{"formula": "monoclinic HfO2", "sg": "#14", "case": "Nb-on-Hf substitution next to an O vacancy, O site, CN = 4 (Hf), d_avg = 2.20 Å, M = 2 μB (q = -1), 1 μB (q = -2)", "xc": "DD-r²SCAN + one-dimensional multiphonon theory with HSE06 coupling", "remark": "such values missed their lab check badly, and real capture can be far faster", "σn(T = 300 K) for direct multiphonon capture of an electron at a defect of charge -1 [cm²]": 6.8e-17}
{"formula": "wurtzite GaN", "case": "P-on-N substitution, total magnetic moment 1 μB for q = +1 and 0 μB for q = 0", "xc": "HSE06 + one-dimensional multiphonon theory", "remark": "from an extrapolated curve; near or past the s-wave limit, so it only shows fast capture; such values missed their lab check badly, and real capture can be far faster", "direct non-radiative multiphonon capture cross-section for holes at 300 K, defect initially in charge state 0 [cm²]": 4.6e-14, "direct non-radiative multiphonon capture cross-section for holes at 150 K, defect initially in charge state 0 [cm²]": 7.1e-14, "direct non-radiative multiphonon capture cross-section for holes at 450 K, defect initially in charge state 0 [cm²]": 3.5e-14, "hole trapping coefficient at 300 K via direct multiphonon emission, trap charge state 0 prior to capture [cm³/s]": 4.7e-07, "local Arrhenius activation energy of the cross-section for capturing a hole at charge 0, near 300 K [eV]": -0.02}